DFT results

r²SCAN run on AuLa (No. 221) finished: cell volume per atom = 27 Å³ per atom
PBE0 run on Sr5(BO3)3I (C2221) finished: cell volume per atom = 16 Å³ per atom
r2SCAN+rVV10 run on CrNb3S6 (No. 182) finished: cell volume per atom = 17 Å³ per atom
r²SCAN run on Cr3RbS5 (No. 12) finished: cell volume per atom = 20 Å³ per atom
r²SCAN run on BeCl4Li2 (No. 62) finished: cell volume per atom = 19 Å³ per atom
r²SCAN run on Ta4Ti (No. 166) finished: cell volume per atom = 18 Å³ per atom
HSE06 run on BaS3Sn (No. 62) finished: cell volume per atom = 25 Å³ per atom
HSE06 run on SrLa2O4 (Fd-3m) finished: cell volume per atom = 20 Å³ per atom
r²SCAN run on CoHf5 (No. 63) finished: cell volume per atom = 20 Å³ per atom
r²SCAN run on Cu2HgNd2 (No. 65) finished: cell volume per atom = 23 Å³ per atom
r²SCAN run on La3Rh2In3 (C2/m) finished: cell volume per atom = 26 Å³ per atom
r²SCAN run on AgI3V (No. 148) finished: cell volume per atom = 33 Å³ per atom